Simulation summary

α-cristobalite SiO₂(101) surface with 4.9 single silanol groups per nm², band of the Hf-O stretch of OH bonded to Hf (mixed with the bend of OH bonded to Hf; the 2nd highest in wavenumber of 3 such; one mode per cell) at the reacting site before the step Hf-O-H* + TiCl4 → Hf-O-TiCl3* + HCl (earlier: HfCl4 binds at O-H and loses Cl as HCl, then H2O replaces the grafted group's Cl with OH, releasing HCl (three times)), simulation cell of 1.6 nm² / DFT (PBEsol) (remark: such values missed their lab check in r2SCAN+rVV10; less sure, as it couples to atoms that were held) / harmonic vibrational frequency 618 1/cm